Computed values

We ran r2SCAN+D3(BJ) on C₁₀H₁₀Fe in P2₁/c, #14 and found that its computed direct band gap is 3.035 eV.
We ran HSE06 on ordered GeS₀.₂Te₀.₈ in R-3m, #166 and found that its computed direct band gap is 0.444 eV.
When YAlN2 in C2/m is calculated with WC, the computed bandgap energy is 0.82 eV.
We ran PET-OMat-S (machine-learned potential) on Ru₄Co₂PdNi in Amm2, #38 and found that its minimum optical phonon frequency ω_min at the Γ point (imaginary modes negative) is 95.37 1/cm.